Within BEEF-vdW, Cu2TeI6 (R-3) is found to have an E_form of -0.35 eV atom⁻¹.

Within DFT (PBEsol), CaSrSb2O4Cl2 (Amm2) is found to have an E_form of -2.15 eV atom⁻¹.

Cu2CdGeS2Se2 (Fmm2) was studied in PET-OMAD-S (machine-learned potential) (remark: without LO-TO splitting), where its maximum zone-center phonon frequency (no LO-TO splitting) equals 332 cm^-1.

Rb2Li2ThO4 (rubidium lithium thorium oxide) (C2/m) was studied in hybrid DFT (HSE06), where its average distance from Li to its 4 nearest neighbors equals 2.006 Å.

Within hybrid DFT (HSE06), CsK2TlCl4 (cesium potassium thallium chloride) (P2/m) is found to have an average volume per atom of 35.4 Å^3/atom.

Ga4InP3As2 (I-4m2) was studied in DFT (PBEsol), where its conduction-band effective mass equals 0.06 m_e.

Within PET-MAD-S 1.6 (machine-learned potential), V4AlSnC2 (vanadium aluminum tin carbide) (P-6m2) is found to have an average volume per atom of 12.7 Å^3/atom.

Within ωB97X, BaAs2Bi (C2/m) is found to have a calculated band gap of 4.37 eV.

PbGe2Si3N8 (R-3m) was studied in DFT (PBEsol), where its hole effective mass (harmonic mean over directions) equals 0.935 m_e, its G_Hill equals 162.7 GPa, its VRH-averaged elastic modulus E equals 393.0 GPa, its c11 equals 478.4 GPa and its c12 equals 122.6 GPa.

ScGaAlN3 (Imm2) (+1.5% uniaxial strain along [010]) was studied in WC, where its calculated min. direct gap equals 2.031 eV.

Within hybrid DFT (HSE06), Cd2HgMgTe4 (Pmm2) is found to have a minimum optical phonon frequency ω_min at the Γ point (imaginary modes negative) of 27.22 cm^-1.

CaGeO3 perovskite (Pnma) (+1% axial strain along [001] at fixed cross-section) was studied in DFT (r2SCAN) (remark: without LO-TO splitting), where its maximum zone-center phonon frequency (no LO-TO splitting) equals 782 cm^-1.

Within DFT (PBEsol), Sr2CdO3 (strontium cadmium oxide) (Immm) is found to have a conduction-band effective mass of 0.31 m_e.

Ag2GeSiTe4 (Fmm2) was studied in revTPSS, where its calculated band gap equals 0.00 eV.

SrN3Br (P21/m) was studied in HSE06+BSE, where its binding energy E_b of the lowest-energy direct exciton equals 2.110 eV and its refractive index at 589 nm including excitonic effects equals 2.002.

Within hybrid DFT (HSE06), AgAt (F-43m) is found to have an E_form of -0.56 eV atom⁻¹.